Simulation summary

Compound; Space group; Case; Theory; Theoretical band gap [eV]
copper(II) hexafluorozirconate (CuZrF6); I4/m, No. 87; -; HSE06; 4.4
CO2-III; Cmce; -; r²SCAN-L; 6.8
LiZn2AlSe4; I-4; -; rSCAN; 2.6
C30H18; C2/c, No. 15; -; rVV10; 1.1
MgCuAgZn6; Cm; +0.75% biaxial strain in the (010) plane; PBEsol; 0.0
Y2CuAl; P4/mmm, No. 123; -; PBEsol; 0.0
Mo3Ru3AgAl; Pmm2, No. 25; -; r²SCAN+rVV10; 0.0
SrCa3Au4; P3m1, No. 156; -; BLYP; 0.0
GaBiTe2; P-1, No. 2; -; HSE06; 0.0
Ni6AlTe2; I4mm, No. 107; +3% uniaxial strain along [001]; LAK; 0.0
Ti2TaC; P6_3/mmc, No. 194; at 20 GPa; HSE06; 0.0
silver dicyanamide (AgC2N3); Pnma, No. 62; -1.5% biaxial strain in the (001) plane; r²SCAN-L; 3.6